Simulation summary

We ran LAK on r²SCAN geometries on an In atom (with a share of the trapped electrons; neighbours O at 2.09, 2.09, 2.10 and 2.20 Å; nearest metal In at 2.79 Å; 5.31 Å from the defect) at interstitial H (charge -1; as a hydroxyl; nearest metals Zn at 2.3 Å, Zn at 2.4 Å, In at 2.8 Å, Zn at 3.0 Å and In at 3.0 Å) in In-Zn-O in the amorphous phase (In:Zn at. ratio 1:2) (remark: such values missed their lab check, which had only other elements; a learned potential made the glass; it may ionize in a larger cell; metals trap two of the electrons, and in HSE06 such forms are almost never as stable as charge +1) and found that its C_Q(¹¹⁵In) is 307 MHz and its η (EFG) is 0.29.
When the Si-O bond cleavage of Si(OH)2F-OH by aqueous OH⁻ (3 further explicit waters, etchant at 1 mol/L, associative path) is calculated with LC-ωPBE-D3(BJ)/SMD//B3LYP-D4 (remark: this method missed its lab check), the relative Gibbs energy of the pre-reactive complex (25 °C, separated reactants as zero) is -20.1 kJ mol⁻¹, the G_rel of the 1st TS (forming Si–O bond, 25 °C, zero at separated reactants) is 31.0 kJ mol⁻¹, the ΔG(separated reactants → intermediate adduct) at 25 °C is -15.2 kJ mol⁻¹, the ΔG‡ of TS2 (Si–O scission with 2 H transfers, 25 °C) measured from the separated reactants is 29.3 kJ mol⁻¹ and the ΔG of the product complex vs. separated reactants (25 °C) is -20.2 kJ mol⁻¹.
When the reaction Si3H8* → SiH3SiH2SiH2* + H* on Si-terminated MnP-type RhSi(011) (axes b < a < c) precovered with 12.6 Si per nm² (1.58 nm² cell) is calculated with optB88-vdW//rev-vdW-DF2 (remark: the same calculation in rev-vdW-DF2 missed its lab check on clean surfaces' barriers; the search may have missed a lower arrangement of the layer), the barrier height from the adsorbed reactant to the transition state is 0.37 eV, the reverse barrier referenced to the products adsorbed separately is 1.10 eV and the transition-state energy relative to the gas-phase reactant is -0.32 eV.
We ran r²SCAN+rVV10 on a lone W adatom on the Sn-alloyed Cu(111) surface, with Sn in 25% of top-layer sites (remark: not checked against measurements; the adatom is metastable, as it's lower once it enters or rearranges the surface; functionals disagree on its spin; the added element's arrangement is assumed) and found that its Ed (hopping, easiest direction) is 0.493 eV and its Ea for exchange with a surface atom is 0.969 eV.
When the H-decorated V_O near the interface between amorphous SiO2 and monolayer MoS2 (1.8 Å into the amorphous SiO2 from interface 1) is calculated with r²SCAN+rVV10 (remark: one site in one model; one charge is only metastable; the passivant doesn't stay bonded at the defect; includes a wider rearrangement of the stack; the same calculation in HSE06 missed its lab check), the ε(+2/+1) − E_VBM (monolayer MoS2) is -2.30 eV.
When an O atom (bonded to 1 In, 1 Ga and 2 Zn; 2.94 Å from the defect) at interstitial H (charge +1; as a hydroxyl; nearest metals In at 2.5 Å, Ga at 2.5 Å, In at 2.6 Å, In at 2.7 Å and Zn at 2.8 Å) in a-In–Ga–Zn–O with cation ratio In:Ga:Zn = 3:1:2 is calculated with LAK on r²SCAN geometries (remark: such values missed their lab check; a learned potential made the glass), the ¹⁷O QCC (C_Q) is -2.93 MHz.
When an O atom (neighbours Ga at 1.94 Å (which has 4 O), Zn at 2.05 Å (4 O), Zn at 2.09 Å (5 O), Zn at 2.10 Å (5 O)) in amorphous Ga-Zn oxide (Ga:Zn = 1:1) (defect-free, quenched sample 1, 1 eV broadening, energy scale calibrated to ZnO's measured peak) is calculated with LAK with a full core hole on r²SCAN geometries (remark: not checked against measurements; a learned potential made the glass), the oxygen K-edge photoabsorption cross section at peak 1 of 4 is 1.05 Mb, the O K-edge absorption cross section at the 2nd of 4 peaks is 0.78 Mb, the O K-edge XAS peak height (absolute cross section, 3rd of 4 peaks) is 0.54 Mb and the cross section at the 4th of 4 maxima in the O K-edge XANES is 0.50 Mb.
When the band of the rock of CH3 bonded to N (the 2nd highest in wavenumber of 3 such; 2 modes per cell) at the reacting site after the step SiMe3(NMe2) → SiMe3* + NMe2* on bare (0001) surface of β-Si3N4 (1.5 nm² cell) is calculated with r²SCAN+rVV10 (remark: such values missed their lab check in r2SCAN+rVV10; the product may have lower forms), the intensity-weighted harmonic frequency ΣI_iω_i/ΣI_i is 1146 cm⁻¹ and the harmonic frequency ω of the deuterated analog (D for H) is 904 cm⁻¹.
We ran rev-vdW-DF2//r²SCAN+rVV10 on the removal of one surface atom as H2O(g) on hydroxylated monoclinic ZrO2 (001) surface with 7.5 bridging OH/nm², after uptake of 1.9 HCl/nm² (1.07 nm² cell) (remark: not checked against measurements; an upper bound) and found that its removal energy of the most easily removed site found, with surface species providing any ligands is 1.55 eV.
We ran HSE06 + transition-state theory with a kT/h prefactor on a near-interfacial O vacancy in the am-Al2O3/ZnO(11-20) heterostructure (5.5 Å into the ZnO from interface 1, total charge 0, reaction: the O vacancy + H2 → 2 H on its cations) (remark: one path at one site in one model; not checked against measurements) and found that its log10 of the ZPE-corrected forward rate constant in s⁻¹ at 125 °C is 8.3, its log10 of the ZPE-corrected forward rate constant in s⁻¹ at 400 °C is 10.4, its decadic logarithm of the ZPVE-corrected rate constant of the reverse reaction in s⁻¹ at 125 °C is -6.6 and its decadic logarithm of the ZPVE-corrected rate constant of the reverse reaction in s⁻¹ at 400 °C is 1.6.
We ran r²SCAN+rVV10 on HfO2 in the monoclinic P21/c phase, La substituting on 6.25% of cation sites and H on 3.12% of anion sites (stress-free, one quasi-random Hf30La2O62H2 cell) and found that its mean Born effective charge on La atoms is 4.18 e, its mean Born effective charge on Hf atoms is 5.12 e, its mean Born effective charge on O atoms is -2.58 e and its mean Born effective charge on H atoms is -0.93 e.
We ran PBEsol on rescaled r²SCAN geometries on a free-standing 1.1 nm thick (100) film of TaN (Fm-3m) (5 atomic layers) (remark: not checked against measurements) and found that its energy per atom relative to the bulk crystal at 0 K is 0.169 eV/atom and its surface excess energy based on nominal area at 0 K is 1.41 J/m2.
When a B–Al defect pair (B_Si–Al_Si) in disilicon dinitride oxide (Cmc21, No. 36) (charge -1, spin 1/2, about C1 symmetry, nucleus: Si with 1 O at 1.61 Å and 3 N at 1.74 Å, 4.0 Å from the atom with the most spin) is calculated with PBEsol on HSE06 geometries, the net spin within the atom's Voronoi cell is 0.002 electrons.
We ran DD-r²SCAN on a vacancy–S defect pair (V_As–S_As) in gallium monoarsenide (net spin 0 μB at charge +2 and 1 μB at charge +1) (remark: one charge is never the lowest (negative U); the pair isn't bound at some charges) and found that its mass-weighted lattice relaxation ΔQ between the +2 and +1 charge states is 9.02 amu^½ Å and its ΔR_max between charge states +2 and +1 is 0.81 Å.
We ran r²SCAN+rVV10 on the etch step Cl(g) → Cl (on its neighbour Si), with the surface's Ge-Si parted (the first reaction of Cl• near the Ge-Si dimer bond of (*Si)2(*SiCl)GeCl) on Si0.5Ge0.5(100)-(2×1), with one Cl on each dimer atom (near the site: one Si atom starts bonded to Cl at 2.04, Ge at 2.38, Ge at 2.39, Ge at 2.46 Å, 1.22 nm² cell) (remark: a structure isn't fully relaxed; its electronic state is in doubt; one random arrangement of the alloy; without the halogen atom's spin-orbit coupling) and found that its ΔE_ZPE for the reaction, from isolated reactants to product is 0.02 eV.
We ran r²SCAN molecular dynamics on the recoil ejection of WO from the surface of initially bare W(110), then modified (added O: 1.2 per nm²) (kick along the outward normal to the group WO as a whole with ligands that it shared with its neighbours, which has 10 W-W and 2 O-W bonds to the surface and whose W lies 1.16 Å below the highest atom, 0.85 nm² cell at 0 K, one trajectory after a recoil of 11.56 eV, the departing fragment being the kicked atoms with any ligands that hung on them, less any that have broken away) and found that its backward pull on the departing fragment at 16.13 fs is 4.86 eV/Å, its backward pull on the departing fragment at 33.46 fs is 4.06 eV/Å, its backward pull on the departing fragment at 54.46 fs is 4.88 eV/Å, its backward pull on the departing fragment at 78.46 fs is 0.29 eV/Å, its backward pull on the departing fragment at 105.46 fs is 3.76 eV/Å and its backward pull on the departing fragment at 138.46 fs is 3.07 eV/Å.